Simulation summary

- reaction Ru(dmpd)* + H* → Ru* + Hdmpd* on Ru(0001), Hdmpd: 2,4-dimethyl-1,3-pentadiene, dmpd: 2,4-dimethylpentadienyl: harmonic transition-state theory on optB88-vdW//rev-vdW-DF2 (remark: the same calculation in rev-vdW-DF2 missed its lab check on barriers; the saddle is only one stage's, and another may be higher; DFT didn't follow the whole path) log10 k_fwd (s⁻¹ per site, unit coverages) at 200 °C -1.3, log10 k_fwd (s⁻¹ per site, unit coverages) at 300 °C 1.1, log10 k_fwd (s⁻¹ per site, unit coverages) at 400 °C 2.8, log₁₀(k_−1/s⁻¹), reverse step, per site with θ = 1 for each reacting adsorbate, T = 300 °C 3.7
- the reaction SiHF* → SiF* + H* on Mo(321): harmonic transition-state theory on r²SCAN+rVV10//rev-vdW-DF2 (remark: the same calculation in rev-vdW-DF2 missed its lab check on barriers) decadic logarithm of the forward rate coefficient in s⁻¹ at 200 °C 13.0, decadic logarithm of the forward rate coefficient in s⁻¹ at 300 °C 13.1, decadic logarithm of the forward rate coefficient in s⁻¹ at 400 °C 13.1, log₁₀(k_−1/s⁻¹), reverse step, per site with θ = 1 for each reacting adsorbate, T = 300 °C 8.4
- the reaction CH2CHCCHCHCHC* + O* → CHCHCCHCHCHC* + OH* on Rh(111): harmonic transition-state theory on rev-vdW-DF2 (remark: this method missed its lab check on barriers) log10 k_fwd (s⁻¹ per site, unit coverages) at 200 °C 0.4, log10 k_fwd (s⁻¹ per site, unit coverages) at 300 °C 2.6, log10 k_fwd (s⁻¹ per site, unit coverages) at 400 °C 4.2, log₁₀(k_−1/s⁻¹), reverse step, per site with θ = 1 for each reacting adsorbate, T = 300 °C 3.5
- H-transfer step from adsorbed CH3CC(O)CCHCHC to the Ir(111) surface, CH3CC(O)CCHCHC* → CH2CC(O)CCHCHC* + H*: harmonic transition-state theory on optB88-vdW//rev-vdW-DF2 (remark: the same calculation in rev-vdW-DF2 missed its lab check on barriers) decadic logarithm of the forward rate coefficient in s⁻¹ at 200 °C 10.6, decadic logarithm of the forward rate coefficient in s⁻¹ at 300 °C 11.1, decadic logarithm of the forward rate coefficient in s⁻¹ at 400 °C 11.5, log₁₀(k_−1/s⁻¹), reverse step, per site with θ = 1 for each reacting adsorbate, T = 300 °C 7.4